AMSET without the carriers' screening of phonons (r²SCAN's bands fitted to HSE06's, with spin-orbit coupling) run on Ti₃Co₂Cu₂Sb₄ (P4̄m2), temperature: 300, bands: hse06, carriers: electrons, doping: 19 finished: AMSET-calculated electron mobility μe at 300 K = 112 cm2/V·s, second-best-axis μn at 300 K computed with AMSET = 110 cm2/V·s, relative contribution of polar optical phonons to electron scattering in the pure crystal at 300 K = 91 %, inverse electron lifetime due to polar phonons in the impurity-free crystal at 300 K = 15.5 per ps, AMSET-calculated mobility at 300 K for an electron concentration of 10¹⁹ cm⁻³ = 75 cm2/V·s, σ (AMSET, ne = 10¹⁹ cm⁻³, T = 300 K) = 120 S/cm
AMSET in r²SCAN run on MgZn4InAlO8 (Pm), temperature: 300, carriers: electrons, doping: 19 finished: AMSET-calculated electron mobility μe at 300 K = 134 cm2/V·s, Seebeck coefficient calculated with AMSET at 300 K and an electron concentration of 10¹⁹ cm⁻³ = -130 uV/K, peak n-type thermoelectric power factor S²σ at 300 K from AMSET = 2.6 μW/(cm K²)
AMSET without the carriers' screening of phonons (r²SCAN's bands fitted to HSE06's, with spin-orbit coupling) run on Te₃S (P3₁21), temperature: 300, bands: hse06, carriers: electrons, doping: 19 finished: AMSET-calculated electron mobility μe at 300 K = 76 cm2/V·s, second-best-axis μn at 300 K computed with AMSET = 76 cm2/V·s, relative contribution of polar optical phonons to electron scattering in the pure crystal at 300 K = 79 %, inverse electron lifetime due to polar phonons in the impurity-free crystal at 300 K = 30.8 per ps, AMSET-calculated mobility at 300 K for an electron concentration of 10¹⁹ cm⁻³ = 65 cm2/V·s, σ (AMSET, ne = 10¹⁹ cm⁻³, T = 300 K) = 104 S/cm
AMSET without the carriers' screening of phonons (r²SCAN's bands fitted to HSE06's, with spin-orbit coupling) run on Cu₂HgSiTeS₃ (Cm) finished: AMSET-calculated electron mobility μe at 300 K = 153 cm2/V·s, peak n-type thermoelectric power factor S²σ at 300 K from AMSET = 4.9 μW/(cm K²), Seebeck coefficient calculated with AMSET at 300 K and an electron concentration of 10¹⁹ cm⁻³ = -150 uV/K, maximum n-type thermoelectric figure of merit at 300 K for an assumed κL = 0.11, second-best-axis μn at 300 K computed with AMSET = 145 cm2/V·s, inverse electron lifetime due to polar phonons in the impurity-free crystal at 300 K = 49.4 per ps
AMSET without the carriers' screening of phonons (r²SCAN's bands fitted to HSE06's, with spin-orbit coupling) run on Cu4TiSe4 (R3m), temperature: 300, bands: hse06, carriers: electrons, doping: 19 finished: AMSET-calculated electron mobility μe at 300 K = 377 cm2/V·s, second-best-axis μn at 300 K computed with AMSET = 308 cm2/V·s, relative contribution of polar optical phonons to electron scattering in the pure crystal at 300 K = 96 %, inverse electron lifetime due to polar phonons in the impurity-free crystal at 300 K = 16.1 per ps, AMSET-calculated mobility at 300 K for an electron concentration of 10¹⁹ cm⁻³ = 200 cm2/V·s, σ (AMSET, ne = 10¹⁹ cm⁻³, T = 300 K) = 320 S/cm
AMSET without the carriers' screening of phonons (r²SCAN's bands fitted to HSE06's, with spin-orbit coupling) run on ordered Mg₀.₇₅Zn₀.₂₅Sb (P2₁), temperature: 300, bands: hse06, carriers: electrons, doping: 19 finished: AMSET-calculated electron mobility μe at 300 K = 272 cm2/V·s, second-best-axis μn at 300 K computed with AMSET = 297 cm2/V·s, relative contribution of polar optical phonons to electron scattering in the pure crystal at 300 K = 97 %, inverse electron lifetime due to polar phonons in the impurity-free crystal at 300 K = 20.8 per ps, AMSET-calculated mobility at 300 K for an electron concentration of 10¹⁹ cm⁻³ = 197 cm2/V·s, σ (AMSET, ne = 10¹⁹ cm⁻³, T = 300 K) = 315 S/cm
AMSET without the carriers' screening of phonons (r²SCAN's bands fitted to HSE06's, with spin-orbit coupling) run on Cu₃ScSe₃ (R3̄), temperature: 300, bands: hse06, carriers: electrons, doping: 19 finished: AMSET-calculated electron mobility μe at 300 K = 29 cm2/V·s, second-best-axis μn at 300 K computed with AMSET = 27 cm2/V·s, relative contribution of polar optical phonons to electron scattering in the pure crystal at 300 K = 94 %, inverse electron lifetime due to polar phonons in the impurity-free crystal at 300 K = 57.4 per ps, AMSET-calculated mobility at 300 K for an electron concentration of 10¹⁹ cm⁻³ = 22 cm2/V·s, σ (AMSET, ne = 10¹⁹ cm⁻³, T = 300 K) = 36 S/cm
AMSET without the carriers' screening of phonons (r²SCAN's bands fitted to HSE06's, with spin-orbit coupling) run on Cu₆HfTaTe₇I (Cm) finished: AMSET-calculated electron mobility μe at 300 K = 62 cm2/V·s, peak n-type thermoelectric power factor S²σ at 300 K from AMSET = 14.5 μW/(cm K²), Seebeck coefficient calculated with AMSET at 300 K and an electron concentration of 10¹⁹ cm⁻³ = -391 uV/K, maximum n-type thermoelectric figure of merit at 300 K for an assumed κL = 0.36, second-best-axis μn at 300 K computed with AMSET = 89 cm2/V·s, inverse electron lifetime due to polar phonons in the impurity-free crystal at 300 K = 15.7 per ps
AMSET (r²SCAN's bands fitted to HSE06's, with spin-orbit coupling) run on Ba₂ZnTeO₆ (Fm3̄m), temperature: 300, bands: hse06, carriers: electrons, doping: 19 finished: AMSET-calculated electron mobility μe at 300 K = 110 cm2/V·s, second-best-axis μn at 300 K computed with AMSET = 110 cm2/V·s, relative contribution of polar optical phonons to electron scattering in the pure crystal at 300 K = 99 %, inverse electron lifetime due to polar phonons in the impurity-free crystal at 300 K = 60.4 per ps, AMSET-calculated mobility at 300 K for an electron concentration of 10¹⁹ cm⁻³ = 143 cm2/V·s, σ (AMSET, ne = 10¹⁹ cm⁻³, T = 300 K) = 229 S/cm
AMSET without the carriers' screening of phonons (r²SCAN's bands fitted to HSE06's, with spin-orbit coupling) run on InGaTe3Se2 (Cm), temperature: 300, bands: hse06, carriers: electrons, doping: 19 finished: AMSET-calculated electron mobility μe at 300 K = 65 cm2/V·s, second-best-axis μn at 300 K computed with AMSET = 57 cm2/V·s, relative contribution of polar optical phonons to electron scattering in the pure crystal at 300 K = 95 %, inverse electron lifetime due to polar phonons in the impurity-free crystal at 300 K = 78.3 per ps, AMSET-calculated mobility at 300 K for an electron concentration of 10¹⁹ cm⁻³ = 55 cm2/V·s, σ (AMSET, ne = 10¹⁹ cm⁻³, T = 300 K) = 88 S/cm
AMSET in r²SCAN with spin-orbit coupling run on Sc₂OSe₂ (C2/m), temperature: 300, carriers: electrons, doping: 19 finished: AMSET-calculated electron mobility μe at 300 K = 28 cm2/V·s, Seebeck coefficient calculated with AMSET at 300 K and an electron concentration of 10¹⁹ cm⁻³ = -332 uV/K, peak n-type thermoelectric power factor S²σ at 300 K from AMSET = 17.8 μW/(cm K²)
AMSET without the carriers' screening of phonons (r²SCAN's bands fitted to HSE06's, with spin-orbit coupling) run on BaSnGeSbAs (P4₂), temperature: 300, bands: hse06, carriers: electrons, doping: 19 finished: AMSET-calculated electron mobility μe at 300 K = 118 cm2/V·s, second-best-axis μn at 300 K computed with AMSET = 152 cm2/V·s, relative contribution of polar optical phonons to electron scattering in the pure crystal at 300 K = 98 %, inverse electron lifetime due to polar phonons in the impurity-free crystal at 300 K = 48.4 per ps, AMSET-calculated mobility at 300 K for an electron concentration of 10¹⁹ cm⁻³ = 100 cm2/V·s, σ (AMSET, ne = 10¹⁹ cm⁻³, T = 300 K) = 161 S/cm